Q: What does PBEsol ΔSCF on r2SCAN geometries give for a pair made of P on the N site and Li on the Ga site in wurtzite GaN (charge -2, atom: P with 3 Ga at 2.19 Å and 1 Li at 2.23 Å, part of the defect) (remark: such values missed their lab check, which had only other elements)?
A: The core-level P 2p binding-energy shift (relative to P on Ga's site at charge +2) is -7.10 eV.

Task: estimate the DFT-r2SCAN result for As-site Te at the As-core Frank partial dislocation of vacancy character in GaAs (F-43m, No. 216) (1/3⟨111⟩ partial dislocation, line along ⟨110⟩, fault in the (111) plane, core configuration of lowest energy found, periodic images of the defect 16.0 Å apart along the line) (remark: this method missed its lab check in Si; includes the potential of a charged line, which depends on the cell).
Answer: binding energy to the dislocation (positive if they attract, Fermi level 0.09 eV above the valence band) 0.62 eV and binding energy to the dislocation (positive if they attract, Fermi level 0.85 eV above the valence band) 1.25 eV

Task: estimate the DFT-r2SCAN result for the Te primary knock-on atom (PKA) in Sb2Te3 (tetradymite structure, PKA bonded to 6 Sb, 140-atom supercell at 0 K, r2SCAN+rVV10 lattice constants, recoil direction [-0.35 1 -0.65 0.03], 36° off the nearest bond direction, impact parameter 0.9 Å to the Te atom 4.2 Å ahead, single trajectory at a PKA energy of 10.9 eV) (remark: not checked against measurements).
Answer: potential energy over the perfect crystal's (at the trajectory's highest frame) 7.74 eV

Task: estimate the rev-vdW-DF2//r2SCAN+rVV10 result for Ti(OMe)4 adsorbed on bare monoclinic ZrO2(-111) (coverage 0.75 per nm², intact) (remark: not checked against measurements; counts from the monomer, though the vapour can be largely dimers).
Answer: adsorption energy (negative if bound) -3.19 eV

Q: What does DFT-r2SCAN give for Zn on Cu's site next to a vacancy of O in Cu2O (Pn-3m) (charge -1) (remark: such values missed their lab check, which had only other elements)?
A: The initial-state Cu 2p binding-energy shift from the perfect crystal (mean over 2 atoms 3.3 Å from the defect's centre) is -0.34 eV, the initial-state Cu 2p binding-energy shift from the perfect crystal (one atom 3.8 Å from the defect's centre) is -0.46 eV, the initial-state Cu 2p binding-energy shift from the perfect crystal (mean over 2 atoms 3.9 Å from the defect's centre) is -0.44 eV, the initial-state Cu 2p binding-energy shift from the perfect crystal (one atom 4.2 Å from the defect's centre, the lower in value of 2 sorts there) is -0.67 eV and the initial-state Cu 2p binding-energy shift from the perfect crystal (one atom 4.2 Å from the defect's centre, the higher in value of 2 sorts there) is -0.50 eV.

Q: What does DFT-HSE06 give for a pair made of Cr in an interstitial position and In at a substitutional site in diamond cubic Si (charge +1, spin 2, about Cs symmetry, nucleus: Si with 3 Si at 2.34 to 2.37 Å, 1 In at 2.58 Å and 1 Cr at 2.85 Å, 2.85 Å from the atom with the most spin) (remark: the isotropic part lacks core polarization)?
A: The isotropic ²⁹Si hyperfine coupling a is -5.21 MHz and the axial ²⁹Si hyperfine coupling b (A∥ = a + 2b) is -1.79 MHz.

Task: estimate the all-electron r2SCAN ΔSCF on r2SCAN+rVV10 geometries result for a C atom (bonded to 2 O and C) of gaseous propionic acid (EtCOOH) (isolated molecule).
Answer: core-level C 1s binding-energy shift (relative to C bonded to 4 H in gaseous CH4) 4.08 eV

Task: estimate the r2SCAN-D4/SMD//B3LYP-D4 with no outer waters result for the reaction [VO(H2O)5]²⁺ + C2O4²⁻ ⇌ [VO(C2O4)(H2O)3] + 2 H2O in aqueous solution (ligand, in any protonation state: oxalate) (remark: the same calculation in ωB97M-V/SMD missed its lab check; the method's mean absolute error on like measurements is 10.1 log units).
Answer: log10 of the binding constant at 25 °C 23.1

Task: estimate the r2SCAN+rVV10 result for a Cl atom (in Cl2Hf; bonded to Hf; accepting an H bond from O; one of 2 alike) of the adsorbed product of the step O-HfCl3* + H → O-HfCl2* + HCl (earlier: HfCl4 binds at O-H and loses Cl as HCl) on α-cristobalite SiO2(101) slab with single (Q3) silanols at a coverage of 4.9 nm⁻² (θ = 0.61 nm⁻²) (remark: the product may have lower forms).
Answer: bond length Cl-Hf 2.41 Å, hydrogen-bond length from H to its acceptor (accepted from O) 2.28 Å and height above the adsorbate-free surface's top heavy atom 1.5 Å

Q: What does HISS + one-dimensional multiphonon theory with HSE06 coupling give for a pair made of H in an interstitial position and Al on the Zr site in HfZrO4 (Pc, No. 7) (total magnetic moment 1 μB for q = -1 and 0 μB for q = -2, metastable configuration at q = -1) (remark: one charge is never the lowest (negative U); the host also self-traps holes; near or past the s-wave limit, so it only shows fast capture; depends on where the coupling is taken; such values missed their lab check badly, and real capture can be far faster)?
A: The direct multiphonon capture cross-section at 300 K (hole capture at charge -2) is 6.5e-15 cm².

Task: estimate the HSE06 on r2SCAN geometries result for the Sb primary knock-on atom (PKA) in GaSb (F-43m, No. 216) (individual trajectory, 144-atom cell, T = 0 K, struck atom bound to 4 Ga atoms and given 11.9 eV of kinetic energy, directed about 3° from [111] and 68° from the direction of a bonding partner, Ga atom 4.5 Å forward along the recoil axis at a lateral offset of 2.3 Å) (remark: not checked against measurements).
Answer: potential energy over the perfect crystal's (at the trajectory's highest frame) 11.04 eV

Q: What does optB88-vdW//rev-vdW-DF2 give for Ru(chd) adsorbed on Ru(10-15) precovered with 13.3 O per nm² (1.35 nm² cell, chd: 1,3-cyclohexadiene) (remark: the same calculation in rev-vdW-DF2 missed its lab check on clean surfaces; the layer rearranges into a higher form than its reference, and a lower one may exist; the search may have missed a lower arrangement of the layer)?
A: The formation energy (against Ru(s), CH4(g) and H2(g)) is 5.22 eV.

Q: What does DFT-r2SCAN give for an ordered alloy with Sb substituting for 1 of 16 Ge atoms in Ge (Fd-3m, No. 227) (electrically neutral R3m cell of Ge15Sb, tensile test along [111], fully relaxed apart from the imposed strain)?
A: The volume change (at 15% tensile strain) is 10.5 %, the volume change (at 17.5% tensile strain) is 12.7 %, the volume change (at 20% tensile strain) is 15.1 % and the volume change (at 22.5% tensile strain) is 18.0 %.

Q: What does r2SCAN-D4//ωB97X-D3(BJ) give for the reactant complex of the gas-phase abstraction Ru(acac)2(CO)2 + OH → Ru(CH3C(O)CHC(CH2)O)(acac)(CO)2 + H2O (doublet; acac: acetylacetonate) (remark: not checked against measurements)?
A: The enthalpy at 298 K relative to the separated reactants is -54.0 kJ/mol.

Task: estimate the DFT-HSE06 result for monoclinic Hf0.75Zr0.25O2, space group P21/c, doped with barium (6.25% of cation sites) and containing 3.12% compensating oxygen vacancies (cell and ions relaxed to zero stress, single Hf23Zr7Ba2O62 SQS cell).
Answer: mean static permittivity (at fixed strain) 18.3, lowest principal static permittivity (at fixed strain) 15.8, middle principal static permittivity (at fixed strain) 19.5 and highest principal static permittivity (at fixed strain) 19.6

Q: What does DFT-HSE06 give for a pair made of Cu in an interstitial position and Y on the Hf site in monoclinic HfO2 (charge -1, spin 1/2, about C1 symmetry, nucleus: Hf with 7 O at 2.02 to 2.32 Å and 1 Cu at 2.57 Å, 2.57 Å from the atom with the most spin) (remark: hardly checked against measurements for such a metal; this charge is never the stable one; the orbital term is left out, and may be large; the isotropic part lacks core polarization)?
A: The isotropic ¹⁷⁷Hf hyperfine coupling a is 28.5 MHz and the axial ¹⁷⁷Hf hyperfine coupling b (A∥ = a + 2b) is 7.54 MHz.

Q: What does RPBE give for Co diffusion along the Σ27 (115)[1-10] symmetric tilt grain boundary in fcc Cu (remark: the same calculation in r2SCAN missed its lab check)?
A: The energy of the substitutional Co above the most stable state of Co there is 0.00 eV, the energy of the pair of substitutional Co and a vacancy on Cu sites above the most stable state of Co there is 0.73 eV and the energy of the Co interstitial or interstitialcy above the most stable state of Co there is 1.27 eV.

Q: What does r2SCAN on HSE06 geometries give for a pair made of Hf on the Al site and Ga on the Al site in wurtzite AlN (charge 0, spin 1/2, about C1 symmetry, nucleus: N with 4 Al at 1.87 to 1.90 Å, 3.56 Å from the atom with the most spin) (remark: in a test radical the isotropic part was over 25% off the all-electron value)?
A: The isotropic ¹⁴N hyperfine coupling a is 28.6 MHz and the axial ¹⁴N hyperfine coupling b (A∥ = a + 2b) is 1.91 MHz.

Q: What does BEEF-vdW on rescaled rev-vdW-DF2 geometries give for outward diffusion of O at the Si-terminated ZrSi2(021) surface (axes c < a < b, 1.6 O atoms/nm², from its most stable site up to 2.58 Å deep to that on the surface) (remark: not checked against measurements; a lower route may have been missed)?
A: The overall barrier (without zero-point energy) is 0.89 eV.

Task: estimate the DFT-r2SCAN result for diffusion of B along the Σ9 (221)[1-10] symmetric tilt grain boundary of fcc Rh (remark: this method missed its lab check).
Answer: activation energy including any defect formation (along [1-10]) 0.37 eV, activation energy including any defect formation (along [11-4]) 2.43 eV, activation energy in the easiest direction minus the bulk's -1.79 eV and activation energy in the easiest direction minus the bulk's, plus the segregation energy -2.87 eV

Q: What does G0W0@ωB97X-D3(BJ)//ωB97X-D3(BJ) give for gaseous Sn(SiCl3)Cl3 (name: trichloro(trichlorosilyl)tin) (remark: not checked against measurements)?
A: The binding energy of occupied level 14 (counted from the highest, with levels of like energy grouped) is 25.7 eV, the binding energy of occupied level 15 (counted from the highest, with levels of like energy grouped) is 26.1 eV and the binding energy of occupied level 16 (counted from the highest, with levels of like energy grouped) is 27.2 eV.

Q: What does PBE0-D3(BJ)/SMD//B3LYP-D4 give for the aqueous cleavage of the Ge-O bond of Ge(OH)-OGeOH (a cluster model of GeO) by H3PO4 (3 further explicit waters, etchant at 1 mol/L, associative path) (remark: this method missed its lab check; no saddle was found, so a constrained structure stands in for it)?
A: The Gibbs energy of the first transition state relative to the separated reactants (Ge-O forms, 25 °C) is 10.4 kJ/mol and the Gibbs energy of the third transition state relative to the separated reactants (Ge-O forms and Ge-O breaks, 25 °C) is -2.0 kJ/mol.

Q: What does DFT-PBEsol give for layered hexagonal (held flat) Zn0.67Mg0.33O with Ge on 4.17% of the cation sites and compensating vacancies on 4.17% of the cation sites (stress-free, one quasi-random Zn28Mg16Ge2O48 cell) (remark: not checked against measurements)?
A: The lattice constant a is 3.443 Å and the lattice constant c is 4.339 Å.

Q: What does transition-state theory on PBEsol with r2SCAN+rVV10's prefactor give for Ag/InAs(110) (single adatom, bare surface) (remark: the same calculation in r2SCAN+rVV10 missed its lab check on barriers; the program warned about an electronic state)?
A: The rate per path of hopping in the second easiest direction (25 °C) is 0.0085 s⁻¹, the rate per path of hopping in the second easiest direction (100 °C) is 6.0 s⁻¹, the rate per path of hopping in the second easiest direction (250 °C) is 11000 s⁻¹ and the rate per path of hopping in the second easiest direction (400 °C) is 690000 s⁻¹.

Q: What does rev-vdW-DF2 give for CH3CHOH/Mo(110) with 2.3 EtCp nm⁻² preadsorbed (surface cell area 1.75 nm²)?
A: The shortest bond from adsorbate C to surface Mo is 2.27 Å, the shortest bond from adsorbate H to surface Mo is 2.04 Å, the shortest bond from adsorbate O to surface Mo is 2.29 Å, the longest C-H bond length within the adsorbate is 1.15 Å, the C-C bond length within the adsorbate is 1.53 Å and the C-O bond length within the adsorbate is 1.50 Å.

Q: What does r2SCAN on r2SCAN+rVV10 geometries give for a surface Ir atom (bonded to 9 Ir, and to Cl and Mo of the adsorbate; 0.1 Å above the adsorbate-free surface's top heavy atom) beside the adsorbed product of the step MoO2Cl2 → MoOCl2* + O* on uncovered (111) face of iridium (θ = 0.98 nm⁻²) (remark: the product may have lower forms)?
A: The Bader charge of Ir (ground state) is -0.04 e and the Bader charge of Ir (with the core hole, counting its charge) is -0.19 e.

Task: estimate the PW6B95-D3(BJ) on a saddle from the learned potential OrbMol-v2 result for the vapor-phase ligand metathesis of MoH2Cl2 with SiH4 giving MoH3Cl and SiH3Cl (remark: not checked against measurements; DFT didn't confirm this saddle).
Answer: transition-state electronic energy relative to the separated reactants (triplet path) 41.9 kJ/mol

Task: estimate the ωB97M-V/C-PCM//B3LYP-D4 result for the aqueous cleavage of the Si-P bond of Si(OH)3-PH2 (a cluster model of phosphorus-doped silicon) by F⁻ (3 extra explicit H2O, [etchant] = 1 M, associative pathway) (remark: this method missed its lab check).
Answer: Gibbs energy of the product complex relative to the separated reactants (25 °C) -58.1 kJ/mol

Task: estimate the DFT-PBEsol result for a Mn monomer on Pd(111).
Answer: distance to the nearest Pd atom (at its lowest site) 2.45 Å, height above the clean surface's outermost atom (at its lowest site) 1.83 Å, Bader charge (at its lowest site) 0.72 e, magnitude of its Hirshfeld spin moment (at its lowest site) 4.49 μB and energy in the hcp hollow less that in the fcc hollow -0.017 eV

Q: What does r2SCAN+rVV10 give for (0001)-oriented wurtzite Zn0.67Mg0.33O between shorted (111)-oriented rhodium electrodes (8-cation-plane film, minority cations ordered in zigzag chains, A1 (fcc) Rh strained to the film's in-plane lattice, idealized abrupt single-domain geometry, at the electrode P points away from) (remark: not checked against measurements)?
A: The areal density of contacts from the film's O to the electrode's Rh is 11.0 per nm², the shortest length of contacts from the film's O to the electrode's Rh is 2.10 Å, the mean length of contacts from the film's O to the electrode's Rh is 2.22 Å, the areal density of contacts from the film's Zn to the electrode's Rh is 11.0 per nm², the shortest length of contacts from the film's Zn to the electrode's Rh is 2.72 Å and the mean length of contacts from the film's Zn to the electrode's Rh is 2.95 Å.

Q: What does r2SCAN ΔSCF on r2SCAN+rVV10 geometries give for a C atom (in C12H9Co2O6; bonded to O and Co, and to N of the surface; one of 2 alike) of reacted dicobalt hexacarbonyl tert-butylacetylene (split into C12H9Co2O6 (on N and Si) and H (on N)) on pristine (0001) facet of β-phase Si3N4 (θ = 0.67 nm⁻²) (remark: not checked against measurements; the surface is metastable, as it has a lower form; other products may be lower)?
A: The initial-state part of the C 1s shift (relative to C bonded to O and Co in gaseous CCTBA, a mean over 6 such atoms) is 0.95 eV.

Task: estimate the DFT-r2SCAN result for CoSi2 (Fm-3m, No. 225) (CaF2-type, under pure shear stress on (110) along [1-10]).
Answer: true shear stress (at 1.4% shear strain) 0.72 GPa, true shear stress (at 3.5% shear strain) 1.81 GPa, true shear stress (at 7% shear strain) 3.66 GPa, true shear stress (at 10.5% shear strain) 5.58 GPa, true shear stress (at 14% shear strain) 7.47 GPa and true shear stress (at 17.5% shear strain) 9.29 GPa